According to r²SCAN, Ta occupying Si sites at the (113) twin plane in C54 TiSi2 (areal solute density 1.4 atoms/nm², lattice parameters ordered a < b < c) (remark: not checked against measurements) has a ΔE_seg, most stable site, referenced to the like site in bulk TiSi2 (negative for binding) of -2.02 eV.